Calculated properties

V₂AgO₄ (I4₁/amd), spin polarisation off; RPBE (remark: doubtful: it includes the strain energy of another functional's geometry); energy relative to the ferromagnetically initialized configuration 333.3 meV per V atom
HfVS₄ (P6̄m2), spin polarisation off; LDA (remark: doubtful: it includes the strain energy of another functional's geometry); energy relative to the ferromagnetically initialized configuration -6.82 meV per V atom